According to r2SCAN meta-GGA, ThAu [Cmcm] has a PDOS(E_F) of thorium 6d orbitals per eV per atom of Th of 0.96, a PDOS(E_F) of thorium 5f orbitals per eV per atom of Th of 0.30 and a PDOS(E_F) of gold 5d orbitals per eV per atom of Au of 0.088. At the r2SCAN meta-GGA level, Mg5Rh4In [P4/mmm] shows a PDOS(E_F) of rhodium 4d orbitals per eV per atom of Rh of 0.57, a PDOS(E_F) of indium 5s orbitals per eV per atom of In of 0.074 and a PDOS(E_F) of indium 5p orbitals per eV per atom of In of 0.45. At the r2SCAN meta-GGA level, SrSc4 [I4/mmm] shows a PDOS(E_F) of scandium 3d orbitals per eV per atom of Sc of 0.41 and a PDOS(E_F) of strontium 4d orbitals per eV per atom of Sr of 0.27. At the r2SCAN meta-GGA level, Cu2SnSe2S [Cmc21] shows a PDOS(E_F) of copper 3d orbitals per eV per atom of Cu of 0.007, a PDOS(E_F) of tin 5s orbitals per eV per atom of Sn of 0.00, a PDOS(E_F) of tin 5p orbitals per eV per atom of Sn of 0.001, a PDOS(E_F) of selenium 4p orbitals per eV per atom of Se of 0.007 and a PDOS(E_F) of sulfur 3p orbitals per eV per atom of S of 0.004.